Task: estimate the DFT (PBEsol) result for the (100) surface plane of GeSi in Iba2 (10.2 Å film, hydrogen-capped).
Answer: film thickness t between the outermost non-hydrogen atom centers 7.955 Å and minimum pair distance r_min (H atoms omitted) 2.367 Å